Ca2LaGeN in P4/mmm | r²SCAN | electric field gradient (EFG) Vzz at calcium nuclei -8.53 ×10²¹ V/m² | asymmetry parameter of the electric field gradient at Ca 0.01 | Ca NQCC (absolute value) 8.41 MHz | highest-frequency Ca NQR line 1.80 MHz | electric field gradient (EFG) Vzz at lanthanum nuclei -28.1 ×10²¹ V/m² | asymmetry parameter of the electric field gradient at La 0.00
SmNiGe in Pnma | r²SCAN | avg. Bader charge (Sm) 1.49 e | avg. Bader charge (Ni) -0.59 e | avg. Bader charge (Ge) -0.89 e
trigonal Fr₃Sb₂Cl₉ in P-3m1, no. 164 | r²SCAN+rVV10 | antimony 5s occupation number per atom 1.9 | centre of gravity of the occupied Sb 5s states with respect to the top of the valence band -7.74 eV | antimony 5p occupation number per atom 2.0 | chlorine 3p occupation number per atom 5.5 | centre of gravity of the occupied Cl 3p states with respect to the top of the valence band -2.92 eV
orthorhombic Ga₃ZnSr₄ in Imm2, no. 44 | r²SCAN | heat of formation -0.39 eV per atom
orthorhombic KB₅O₆(OH)₄·2H₂O in Aea2, no. 41 | r²SCAN+rVV10 | a-axis hole effective mass 7.6 m0 | hole effective mass along b 14 m0 | effective mass of holes in the c direction 14 m0
orthorhombic NpZnKSe₃ in Cmcm, no. 63 | HSE06 | calculated min. direct gap 1.67 eV
Ni2Ga in P63/mmc | r²SCAN | Fermi-level density of states 0.39 per eV per atom
tetragonal FeNiMg₁₄O₁₆ in P4/mmm, no. 123 | r²SCAN+U | heat of formation -2.83 eV per atom
orthorhombic ZrCrAgS₄ in Imma, no. 74 | HSE06 | calculated min. direct gap 1.41 eV
MoGa in P4/nmm | r²SCAN | smallest molybdenum–molybdenum separation d_min 2.67 Å | smallest gallium–gallium separation d_min 2.69 Å
monoclinic KRbGeSe₂S in C2/m, no. 12 | r²SCAN+rVV10 | heat of formation -1.05 eV per atom
tetragonal Al₃TiSc₄ in P4/mmm, no. 123 | r²SCAN | bulk modulus 80 GPa